First-principles data

According to LAK with a full core hole on r2SCAN geometries, an O atom (neighbours Ga at 1.83 Å (which has 4 O), Ga at 1.93 Å (4 O), Ga at 1.97 Å (4 O); 2.11 Å from the defect) at an O vacancy (charge +2; the missing O was bonded to 2 Ga and 1 Zn; nearest metals Ga at 1.8 Å, Zn at 2.5 Å, Ga at 2.6 Å, Ga at 2.7 Å and Ga at 3.4 Å) in amorphous gallium-zinc oxide (1:1 Ga:Zn) (1 eV broadening, energy scale calibrated to ZnO's measured peak) (remark: such values missed their lab check; a learned potential made the glass; includes a lasting rearrangement of the glass) has an O K-edge XANES onset energy at σ = 0.25 Mb of 532.91 eV, a normalized first moment of the O K-edge XAS spectrum over 528–548 eV of 538.56 eV, an O K-edge XAS peak position (1st of 3 peaks) of 534.4 eV, an absorption peak position E_peak at the O K edge (peak 2 of 3) of 537.9 eV and an energy of the 3rd of 3 peaks in the O K-edge XAS spectrum of 544.4 eV.

At the harmonic transition-state theory on r2SCAN+rVV10//rev-vdW-DF2 level, CH2N(CH)CH2(a) → CH2NCH2(a) + CH(a) on the platinum (111) surface (remark: the same calculation in rev-vdW-DF2 missed its lab check on barriers) shows a log10 of the forward rate constant in s⁻¹ at 200 °C of 6.3, a log10 of the forward rate constant in s⁻¹ at 300 °C of 7.6, a log10 of the forward rate constant in s⁻¹ at 400 °C of 8.5 and a log10 of the site-normalized backward rate constant in s⁻¹ at unit coverages, 300 °C of -1.0.

At the r2SCAN+rVV10 level, Al,W co-doped antipolar orthorhombic Pbca HfO2 with 6.25% Al and 3.12% W on the cation sites (stress-free, one quasi-random Hf29Al2WO64 cell) shows an effective CN of O of 3.4 and a d_mean(O), bond length of 2.109 Å.

At the r2SCAN on r2SCAN+rVV10 geometries level, a Si atom (in C4H12NSi; bonded to 2 H and N, and to N of the surface) of the adsorbed product of the step SiH2(NEt2)2 → SiH2(NEt2)* + NEt2* on bare TiN(100) (coverage 0.86 per nm²) (remark: the program warned about the relaxation's electronic state; the product may have lower forms) shows a net Bader charge of the silicon atom in the ground state of 2.81 e.

At the LAK on r2SCAN geometries level, a Zn atom (bonded to 4 O; 2.79 Å from the defect) at interstitial H (charge +1; as a hydroxyl; nearest metals Zn at 2.4 Å, Zn at 2.5 Å, Zn at 2.6 Å, Zn at 2.7 Å and In at 2.7 Å) in amorphous indium-zinc oxide (1:2 In:Zn) (remark: such values missed their lab check; a learned potential made the glass) shows a ⁶⁷Zn C_Q of -12.0 MHz.

According to GGA-PBEsol, the band of the symmetric C-H stretch of CH3 bonded to Si (3 modes per cell) at the reacting site after the step SiMe3(NMe2) → SiMe3* + NMe2* on ZrO2(-111) (monoclinic, clean surface) (1.3 nm² cell) (remark: not checked against measurements; the product may have lower forms; rough, from few k-points) has an IR intensity per cell summed over both in-plane directions of 10 km/mol.

According to rev-vdW-DF2, an ordered monolayer of the carboxylic acid C12H24O2 (R-COOH → RCOO* + ½ H2, R = undecyl) on bare Al(111) substrate (3.63 molecules per nm², 1 per cell) (remark: not checked against measurements; a thicker slab binds a little more weakly) has an energy change per molecule on reaction of the gas with the uncoated surface (negative if energy is released) of -2.60 eV and an areal reaction energy ΔE/A (uncoated surface and gas as reference, ΔE < 0 favorable) of -9.5 eV/nm².

At the CCSD(T)//PBE0-D3(BJ) level, the gas-phase reaction CH3CH2NH2 → C2H4 + NH3 shows a ΔH_rxn at 298 K of 56.4 kJ/mol.

According to r2SCAN+rVV10, a ferroelectric Pca2_1 ZrO2(111) film sandwiched between Ru(0001) electrodes under short-circuit conditions (10 cation planes thick, hcp Ru strained to fit the film, abrupt single-domain model, polarization counted from cubic fluorite) (remark: not checked against measurements) has a min. principal electrode strain for lattice matching to the film (tensile > 0) of 0.4 % and a max. principal electrode strain for lattice matching to the film (tensile > 0) of 3.1 %.

According to GGA-PBEsol, the band of the Hf-O stretch of O bonded to C and Hf (mixed with the O-C stretch of CH3 bonded to O; 2 modes per cell) at the reacting site after the step Si-H* + Hf(OMe)4 → Si-Hf(OMe)3* + MeOH on Si(100)-(2×1) with the dangling bond of each dimer atom saturated by H (1.2 nm² cell) (remark: not checked against measurements; the product may have lower forms) has an out-of-plane IR intensity per cell of 3.1 km/mol.

According to RPBE//r2SCAN+rVV10, the reaction TiCl4 → TiCl3* + Cl* (dissociative adsorption) on monolayer MoS2, with one top S in 16 missing (1.40 nm² cell) (remark: not checked against measurements) has an adsorption energy of the reactant before it reacts (negative values mean binding) of 0.30 eV and a reaction energy ΔE, separated reactants → product, at the most favorable site found of 1.89 eV.

At the r2SCAN+rVV10 level, the ligand transfer Cl* + Zn(C2H5)2 → C2H5* + ZnCl(C2H5), which hands C2H5 to a top Pd atom (originally bonded to 4 Cl) on α-PdCl2(110) (1.55 nm² cell) shows a ZPVE correction to the activation barrier from the adsorbed state of -0.02 eV, a zero-point energy correction to the transition-state energy, relative to the separated reactants of -0.03 eV, a ZPE correction to E_ads before reaction of 0 eV and a ZPE correction to the reaction energy (separated reactants → separated products) of -0.04 eV.

At the ωB97M-V/C-PCM//B3LYP-D4 level, the wet-etch step in which aqueous H2F3⁻ breaks the Si-O bond of Si(OH)2-O in a Si(OH)2O(SiH2O)2 ring model of strained SiO2 (3 further explicit waters, etchant at 1 mol/L, associative path) (remark: this method missed its lab check) shows a free energy of activation ΔG_act (25 °C, max. rise from reactants or any prior minimum) of 61.7 kJ/mol and a log₁₀(k_TST/s⁻¹) per bond (25 °C, [etchant] = 1 M) of 2.0.

According to LAK + Landauer transport, Ag substituting for Cu at the Σ5 (310)[001] symmetric tilt grain boundary in θ-CuAl2 (1.1 solute atoms per nm²) (remark: the same calculation in r2SCAN missed its lab check on pure metals' clean boundaries; may include another fault beside the boundary; may not be converged) has an increase in resistance-area product over the clean boundary of -0.002 fΩ m², a Sharvin-corrected specific resistance of 0.522 fΩ m², an average reflection probability R of 32.2 % and a Landauer conductance per unit area of 0.6166 ×10¹⁵ S/m².

According to rev-vdW-DF2, the band of the wag of BH2 bonded to B and N (the lower in wavenumber of 2 such; 2 modes per cell) at the reacting site after the step N-H* + B2H6 → N-B2H5* + H2 on NH2/NH-terminated β-Si3N4(0001) (6.0 NH2 nm⁻², 6.0 NH nm⁻²) (1.5 nm² cell) (remark: such values missed their lab check in r2SCAN+rVV10; the product may have lower forms) has a harmonic vibrational frequency (intensity-weighted average) of 960 cm-1.

According to ωB97M-V//ωB97X-D3(BJ), the gas-phase dissociative electron attachment e⁻ + Hf(OMe)4(NMe3) → Hf(OMe)3(NMe3)⁻ + OCH3 (remark: not checked against measurements) has a thermochemical onset at 0 K of 5.32 eV.

At the r2SCAN on r2SCAN+rVV10 geometries level, a C atom (in C2H5Al; bonded to 2 H, C and Al) of the adsorbed product of the step O-H* + O-AlEt2* → (O)2AlEt* + C2H6 (earlier: AlEt3 monomer binds at O-H and loses Et as C2H6) on hydroxylated h-La2O3(0001) with 10.0 OH nm⁻² (coverage 0.83 per nm²) (remark: one of several forms of this termination; the surface is metastable, as it has a lower form; the product may have lower forms; a little less sure, as it converged slowly) shows a Bader charge on C in the core-hole state, including the charge of the hole of -1.28 e and a Bader electron gain ΔN of the adsorbate in response to core ionization (overestimates the transferred charge) of 0.12.

According to HSE06 on r2SCAN geometries, a Zn atom (bonded to 4 O; 3.58 Å from the defect) at interstitial H (charge +1; as a hydroxyl; nearest metals Zn at 2.4 Å, Zn at 2.6 Å, Zn at 2.8 Å, Ga at 2.9 Å and In at 3.0 Å) in a-InGaZnO (In:Ga:Zn = 1:1:2) (remark: such values missed their lab check; a learned potential made the glass; includes a lasting rearrangement of the glass) has a ⁶⁷Zn C_Q of 27.2 MHz.

According to HSE06 hybrid DFT, the phosphorus–chlorine complex (P_C–Cl_C) in 4H-SiC [P6_3mc] (4H polytype, charge -1, spin 1/2, on the hexagonal site of C and the quasi-cubic site of C, about C1 symmetry, nucleus: Si with 3 C at 1.83 to 1.84 Å and 1 Cl at 2.38 Å, with the most spin) (remark: probably depends on the cell's size; the isotropic part lacks core polarization) has a ²⁹Si HFC A_xx (principal value of smallest magnitude) of -28.8 MHz, an intermediate-magnitude principal value of the ²⁹Si hyperfine tensor of -28.9 MHz and a largest-magnitude principal component of A(²⁹Si) of -141 MHz.

According to r2SCAN with half a core hole, an O atom (neighbours Zn at 1.91 Å (which has 2 O), Zn at 2.00 Å (4 O), Zn at 2.09 Å (4 O), In at 2.24 Å (6 O); 2.84 Å from the defect) at an O vacancy (charge 0; the missing O was bonded to 1 In and 3 Zn; nearest metals Zn at 1.3 Å, Zn at 1.5 Å, Zn at 2.1 Å, In at 2.6 Å and In at 3.4 Å) in amorphous In-Zn oxide (In:Zn = 1:5) (1 eV broadening, energy scale calibrated to ZnO's measured peak) (remark: such values missed their lab check; a learned potential made the glass; includes a lasting rearrangement of the glass) has an O K-edge XANES onset energy at σ = 0.25 Mb of 531.49 eV, a normalized first moment of the O K-edge XAS spectrum over 528–548 eV of 538.57 eV, an O K-edge XAS peak position (1st of 4 peaks) of 534.0 eV, an absorption peak position E_peak at the O K edge (peak 2 of 4) of 535.9 eV, an energy of the 3rd of 4 peaks in the O K-edge XAS spectrum of 541.3 eV and an O K-edge XANES peak energy (peak 4 of 4) of 546.6 eV.

At the ωB97M-V//ωB97X-D3(BJ) level, the gas-phase dissociation ZrH(iPr)3 → Zr(iPr)3 + H (remark: not checked against measurements) shows a bond dissociation energy D_0 of 3.30 eV.

According to r2SCAN+rVV10, a single Ni adatom on bare WC(0001), ending in W (remark: this method missed its lab check on metal adatoms) has an atomic adsorption energy with respect to the isolated atom (negative means binding) of -4.547 eV.

At the r2SCAN on HSE06 geometries level, the vacancy–aluminum complex (V_O–Al_Ti) in antiferrodistortive SrTiO3 (charge +2, spin 1/2, on the O site with 4 Sr and 2 Ti at a mean 2.49 Å, about C1 symmetry) (remark: some of the distortion may be the host's own) shows a total aluminum spin population of -0.01 electrons, a total oxygen spin population of 1.05 electrons, a total strontium spin population of -0.01 electrons and a total titanium spin population of -0.02 electrons.

At the PBE0-D3(BJ)/SMD//B3LYP-D4 with no outer waters level, the aqueous equilibrium [TiO(C2H3O2)(OH)3(H2O)]²⁻ + C2H4O2 ⇌ [TiO(C2H3O2)2(OH)2]²⁻ + 2 H2O (ligand, in any protonation state: acetate) (remark: not checked against measurements, and ωB97M-V/SMD's mean absolute error on binding constants is 9.3 log units) shows a log K at 25 °C of 8.0.